DFT results

PBEsol on HSE06 geometries gives a magnesium atom occupying a hafnium lattice site adjacent to a vacant oxygen site in polar orthorhombic hafnium oxide (Pca2_1, No. 29) (charge +1, spin 1/2, on the O site with 3 Hf at a mean 2.10 Å, about C1 symmetry, nucleus: O with 3 Hf at 2.04 to 2.23 Å, 2.56 Å from the atom with the most spin) (remark: this charge is never the stable one; the electron may be partly the host's own) an isotropic part of the ¹⁷O hyperfine tensor of -9.91 MHz, a uniaxial hyperfine constant b of the oxygen-17 nucleus (A∥ = a + 2b) of -20.1 MHz, a ¹⁷O quadrupolar coupling constant C_Q of 1.85 MHz and a N↑ − N↓ in the atom's Voronoi cell of 0.128 electrons.

DD-PBE0 on HSE06 geometries predicts that a cadmium atom occupying a gallium lattice site in β-gallium oxide (C2/m, No. 12) (charge +1, spin 1, on the Ga site with 6 O at a mean 2.00 Å, about Cs symmetry, nucleus: O with 2 Ga at 1.88 to 2.01 Å and 1 Cd at 2.17 Å, with the most spin, mean of 2 alike) has an isotropic part of the ¹⁷O hyperfine tensor of -16.4 MHz, a uniaxial hyperfine constant b of the oxygen-17 nucleus (A∥ = a + 2b) of -41.5 MHz, a ¹⁷O quadrupolar coupling constant C_Q of -9.51 MHz and a N↑ − N↓ in the atom's Voronoi cell of 0.519 electrons.